Calculated properties

formula; symmetry; functional; formation energy [eV/atom]
K3Dy2TmSe6; C2/m; r2SCAN+rVV10; -2.05
Ta4Ru2N; Fd-3m; r2SCAN; -0.65